| formula | space group | system | method | result |
|---|---|---|---|---|
| rhombohedral Mg2Zn3STe4 | R3m | (11-20) surface plane, 4.3 Å slab | r2SCAN | ⟨dNN⟩ 2.509 Å; geometric slab thickness excluding atomic radii 2.974 Å; shortest interatomic distance d_min 2.360 Å |
| LaHg2 | - | (11-20) film, approximately 8 Å thick, with Cd on the outermost Hg sites | PBEsol | ⟨dNN⟩ 3.031 Å; thickness between the outermost atoms 5.256 Å; first-neighbor distance from a substitutional site to the film's host atoms 2.983 Å |
| tetragonal Ti2RhSi2 | P4/mbm | (100) surface plane, 9.1 Å slab | r2SCAN | ⟨dNN⟩ 2.460 Å; geometric slab thickness excluding atomic radii 8.099 Å; shortest interatomic distance d_min 2.326 Å |
| YRuO3 | Pnma | (001) surface, 10.2 Å film | r2SCAN | ⟨dNN⟩ 2.059 Å; geometric slab thickness excluding atomic radii 9.253 Å; shortest interatomic distance d_min 1.938 Å |